DFT results

formula  theory  energy referenced to the starting point [eV]
Si: silicon with 1 B added and 3 Si removed, in charge state −1, structure 33c2a7  r2SCAN  -2.57